Calculated properties

Measurements on bulk ZnSe0.5Te0.5 (alloy, F-43m) find a band gap of 2.12 eV.
Q: What does HSE06 give for the (110) surface of ordered ZnSe0.5Te0.5 (I-42d) (6.2 Å slab)?
A: The calculated smallest valence-to-conduction band gap at the same k-point is 2.699 eV.